crystal & symmetry & case & theory & remark & result \\
\hline
tetragonal Sr$_2$MoCrO$_6$ & P4/mmm & (001) plane strained biaxially by +1% & PET-OMat-S (machine-learned potential) & not the ground state & energy relative to the unstrained structure 2.310 meV atom⁻¹; mean in-plane normal stress in the tension-positive convention 2.879 GPa \\
monoclinic La$_2$LuAlO$_6$ & C2/m & -2.4% [010] uniaxial strain & PET-OMat-S (machine-learned potential) & - & energy relative to the unstrained structure 4.976 meV atom⁻¹; applied uniaxial stress (σ > 0 for tension) -5.168 GPa \\
Fe2O3 & R-3c & -4.5% biaxial strain in the (0001) plane, other dimensions held & MACE-MPA-0 (machine-learned potential) & - & energy relative to the unstrained structure 51.29 meV atom⁻¹; mean in-plane normal stress in the tension-positive convention -16.93 GPa \\
rhombohedral BaTiO$_3$ & R3m & +2% [0001] uniaxial strain & MACE-MPA-0 (machine-learned potential) & - & energy relative to the unstrained structure 3.197 meV atom⁻¹; applied uniaxial stress (σ > 0 for tension) 3.657 GPa \\
orthorhombic Na$_2$ZnBr$_4$ & Pnma & +1.6% biaxial strain in (001), no Poisson relaxation & PET-OMat-S (machine-learned potential) & - & energy relative to the unstrained structure 1.318 meV atom⁻¹; mean in-plane normal stress in the tension-positive convention 0.400 GPa \\
Cu2SnS3 & Cc & +1.2% biaxial strain in the (001) plane & DFT (PBE) & - & energy relative to the unstrained structure 2.143 meV atom⁻¹; mean in-plane normal stress in the tension-positive convention 1.487 GPa \\
tetragonal CdP$_2$ & I4$_1$22 & under +3% shear between [110] and [001] & SevenNet-0 (machine-learned potential) & - & energy relative to the unstrained structure 1.028 meV atom⁻¹; shearing stress 0.476 GPa \\
rhombohedral GeBiSbS$_4$ & R3m & (0001) plane strained biaxially by -1% & rev-vdW-DF2 & - & energy relative to the unstrained structure 1.533 meV atom⁻¹; mean in-plane normal stress in the tension-positive convention -0.984 GPa \\